Simulation summary

r2SCAN-D4//ωB97X-D3(BJ) predicts that the gas-phase oxidative-addition pathway from RhCl₃ + Si₂H₆ to Rh(SiH₃)₂Cl₃ (remark: the same calculation in ωB97M-V missed its lab check on activation energies; a ground state's spin is unsure; one step's saddle wasn't found in DFT) has a ΔHTS (T = 298 K, triplet, step 2/2, rel. to separated reactants) of -120.0 kJ/mol.
LAK on r2SCAN geometries gives a Zn atom (bonded to 4 O; 3.74 Å from the defect) at an O vacancy (charge +2; the missing O was bonded to 1 In and 2 Ga; nearest metals Ga at 2.1 Å, Ga at 2.2 Å, In at 2.8 Å, In at 3.4 Å and In at 3.5 Å) in a-In–Ga–Zn–O with cation ratio In:Ga:Zn = 3:1:1 (remark: such values missed their lab check; a learned potential made the glass) a ⁶⁷Zn quadrupolar coupling constant C_Q of -23.6 MHz.